Computed values

Task: estimate the r2SCAN result for Sr3Ag3In8 (Immm).
Answer: enthalpy of formation -0.4 eV per atom

Q: What does r2SCAN give for Sr2PdAuN (P4/mmm)?
A: The ε′(633 nm) is 4.9 and the imaginary part of the relative permittivity at 633 nm is 6.0.

Q: What does r2SCAN give for RbHg₂F₈ (#2)?
A: The occupation n_4p per Rb atom is 6.0, the centroid of the occupied Rb 4p PDOS (EF = 0) is -7.85 eV, the occupation n_5d per Hg atom is 9.3, the centroid of the occupied Hg 5d PDOS (EF = 0) is -6.37 eV, the occupation n_2p per F atom is 5.6 and the centroid of the occupied F 2p PDOS (EF = 0) is -2.93 eV.

Task: estimate the r2SCAN result for 3R-CaSi2 (R-3m).
Answer: unscreened plasma energy of the conduction electrons 2.11 eV, minimum unscreened ħω_p over polarizations 1.86 eV, ħω of the lowest plasmon 0.65 eV, interband absorption edge 0.74 eV, transparency bandwidth above the plasmon resonance 0.09 eV and solar energy absorption of an opaque layer 62 %

Q: What does r2SCAN give for ScZrIn₂ (#123)?
A: The shortest Sc–In bond length is 3.14 Å and the shortest Zr–In bond length is 3.15 Å.

Task: estimate the r2SCAN result for Heusler Ir₂MnAl (#225).
Answer: average Bader volume of Ir 20.7 Å^3, average Bader volume of Mn 9.1 Å^3 and average Bader volume of Al 4.5 Å^3

Q: What does r²SCAN+rVV10 give for (C₁₂H₁₀O₄N₂)Cl₂ (#5)?
A: The occupation n_2p per C atom is 2.5, the occupied C 2p band center relative to the valence band maximum is -5.31 eV, the occupation n_1s per H atom is 0.6, the occupied H 1s band center relative to the valence band maximum is -6.40 eV, the occupation n_2p per O atom is 4.6 and the occupied O 2p band center relative to the valence band maximum is -3.77 eV.

Task: estimate the r²SCAN+U result for RbFe₃(SeO₄)₂(OH)₆ (#166).
Answer: Pugh's ratio B/G 1.36, vl 5.14 km s⁻¹, shear-wave speed cs 3.13 km s⁻¹, mean sound speed 3.46 km s⁻¹, Debye temperature θD 462 K and minimum lattice thermal conductivity κ_min 1.3 W/mK

Task: estimate the r²SCAN+rVV10 result for Rb2AgCmBr6 (Fm-3m).
Answer: energy above the hull (EAH) 60 meV per atom, E_coh 3.48 eV per atom, volumetric mass density 4.74 g/cm3, net magnetic moment 0.00 μB per formula unit and ΔEf with SOC -1.684 eV per atom

Task: estimate the r2SCAN result for Pd₂Ag₂Bi (#12).
Answer: Pd-4d N(EF) per eV per Pd atom 0.27, Ag-4d N(EF) per eV per Ag atom 0.056, Bi-6s N(EF) per eV per Bi atom 0.070 and Bi-6p N(EF) per eV per Bi atom 0.57

Task: estimate the HSE06 result for Rb₂PO₃F (#62).
Answer: computed band gap Eg 6.2 eV

Q: What does HSE06 give for K₆Br₂Cl₃F (#12)?
A: The computed direct gap Eg^dir is 5.92 eV and the computed fundamental gap including spin–orbit effects is 5.83 eV.

Q: What does r2SCAN give for Na2PdP2O7 (C2/c)?
A: The average Bader volume of Na is 8.4 Å^3, the average Bader volume of Pd is 20.4 Å^3, the average Bader volume of P is 2.8 Å^3 and the average Bader volume of O is 16.0 Å^3.

Task: estimate the r2SCAN result for Y₃MgAg₂ (#123).
Answer: mean net atomic charge of Y from Bader analysis 1.41 e, mean net atomic charge of Mg from Bader analysis -0.71 e and mean net atomic charge of Ag from Bader analysis -1.76 e

Q: What does r²SCAN+rVV10 give for C₁₆H₁₆N₂O (#4)?
A: The EFG tensor eigenvalue Vzz for O is -13.5 ×10²¹ V/m², the ηQ(O) is 0.47, the magnitude of e²qQ/h at the O site is 8.34 MHz and the position of the highest-frequency peak in the oxygen NQR spectrum is 2.40 MHz.

Task: estimate the HSE06 result for Cs₃(AsF₆)F (#127).
Answer: max abs(m) in As atomic spheres 0.21 μB and max abs(m) in F atomic spheres 0.11 μB